Calculated properties

Zr₂ZnAl, (100) film, approximately 11 Å in thickness, {110}-oriented with respect to the parent tetragonal axes
functional: HSE12s
work function Φ: 3.90 eV

Sc₅Al₃N₈ (P4mm), neutral point defect V_Sc (site 1 of 4), 32-atom supercell, referenced to the pure elements
functional: optB88-vdW
remark: doubtful: it includes the strain energy of another functional's geometry
defect formation enthalpy ΔHf: 9.03 eV

Hf₅C₄N (C2/m), (110) slab, 12.3 Å thin film
functional: GAM
remark: doubtful: it includes the strain energy of another functional's geometry
E_surf: 3.26 J/m^2

In₂GaTeSe₂, neutral point defect V_In (site 1 of 4) in a sheet, calculated in a cell of 36 atoms
functional: r2SCAN+rVV10
total spin magnetic moment of the cell: 1 μ_B
maximum local spin moment: 0.210 μ_B